Task: estimate the r2SCAN with semicore states result for a Zn atom (bonded to 4 O at 1.90 to 2.10 Å) in low-density amorphous structure of InGaZnO4 at 5.53 grams per cubic centimetre (defect-free quenched configuration #7) (remark: such values missed their lab check; a learned potential made the glass).
Answer: quadrupole coupling C_Q of ⁶⁷Zn 25.5 MHz